Simulation summary

At the rev-vdW-DF2 level, CoCl on Co/Si-terminated CoSi(100) with 15.4 preadsorbed H atoms/nm² (periodic surface cell of 1.17 square nanometres) (remark: the program warned about an electronic state) shows a smallest bond length between Co of the adsorbate and Si of the surface of 2.21 angstrom, a shortest Co-Co bond length at the adsorbate/surface interface of 2.59 angstrom and a r(Co–Cl) within the adsorbate of 2.15 angstrom.